First-principles data

Calculations on BrCNaSr2 (P4mm) with LDA (remark: doubtful: it includes the strain energy of another functional's geometry) yield an energy of formation of -0.3 eV/atom. With PET-MAD-S 1.6 (machine-learned potential), we obtain for HfNbSi4 (Amm2) a bulk modulus of 142 GPa. Calculations on ordered Sn1.5Ge1.5P4 (R-3m) with GGA-PBE (remark: doubtful) yield an energy of formation of 0.2 eV/atom. With PET-OMat-S (machine-learned potential), we obtain for corundum-type dititanium trioxide (R-3c) (biaxially strained by +2% in the (0001) plane) an energy relative to the unstrained cell of 6.151 meV/atom and a mean in-plane stress, positive in tension of 4.565 GPa. Calculations on LaLi2In (Fm-3m) (at 2 GPa) with r²SCAN yield a density of states within about 0.2 eV of the Fermi level of 0.226 states/eV per atom and a mean Fermi velocity of 4.186 10⁵ m/s. Calculations on C15 HfFe2 (Fd-3m) (on the lattice of LuFe2) with GGA-PBEsol yield a mean distance to the nearest neighbour of 2.621 Å and a mean distance from the Hf site to its 16 nearest neighbours of 2.938 Å. With SevenNet-0 (machine-learned potential), we obtain for HfNbO4 (P21/c) (remark: without LO-TO splitting) a top optical phonon of 611 cm-1. With PET-OMat-S (machine-learned potential), we obtain for ordered NiGe0.5Si0.5 (Pmn21) (biaxially strained by -2% in the (001) plane) an energy relative to the unstrained cell of 7.189 meV/atom and a mean in-plane stress, positive in tension of -4.631 GPa.